Computed values

According to PBE, L12 Au3Ni (space group Pm-3m) (at 4 GPa) has a mean Fermi velocity of 4.627 10⁵ m/s.
At the PBE level, L12 Pt3Zn (space group Pm-3m) (+1% uniaxial strain along [001]) (remark: doubtful) shows a mean Fermi velocity of 4.074 10⁵ m/s.
At the PBE level, β-MgPd$_{3}$ (remark: doubtful) shows a mean Fermi velocity of 3.487 10⁵ m/s.
At the PBE level, hexagonal hafnium mononitride (HfN) (space group P6$_{3}$/mmc) (remark: doubtful) shows a mean Fermi velocity of 6.523 10⁵ m/s.
According to LDA, trigonal AgInOSe (space group P3m1) (remark: doubtful) has a mean Fermi velocity of 2.722 10⁵ m/s.
At the PBEsol level, orthorhombic WSi (space group Cmmm) (remark: doubtful) shows a mean Fermi velocity of 8.116 10⁵ m/s.
At the vdW-DF-cx level, rhombohedral BePbSTe (space group R3m) (+1.2% uniaxial strain along [11-20]) shows a mean Fermi velocity of 11.17 10⁵ m/s.
According to SCAN, CaSn (space group Cmcm) (remark: doubtful) has a mean Fermi velocity of 4.103 10⁵ m/s.
According to PBEsol, rhombohedral ordered Mg$_{0.5}$Hg$_{0.5}$Se (space group R$\bar{3}$m) has a mean Fermi velocity of 3.538 10⁵ m/s.
According to PBEsol, hcp iridium (space group P6$_{3}$/mmc) (at 20 GPa) (remark: doubtful) has a mean Fermi velocity of 5.795 10⁵ m/s.
At the vdW-DF-C09 level, cubic MnCoAlSi (space group F$\bar{4}$3m) (+1.5% uniaxial strain along [111]) shows a mean Fermi velocity of 3.039 10⁵ m/s, an energy relative to the unstrained cell of 2.556 meV/atom and a uniaxial stress, positive in tension of 4.504 GPa.
According to PBE, hcp Sr (space group P63/mmc) (remark: doubtful) has a mean Fermi velocity of 2.649 10⁵ m/s.